First-principles data

* ZnGaInO4 (P2/m), Mg–H complex (Mg_Zn–H_i), Ga and Zn ordered in rows, charge +1, atom: Zn with 5 O at 1.93 to 2.26 Å, 2.2 Å from the defect: HSE06 ΔSCF on r2SCAN geometries (remark: such values missed their lab check, which had only other elements) core-level Zn 2p binding-energy shift (relative to the perfect crystal) 0.71 eV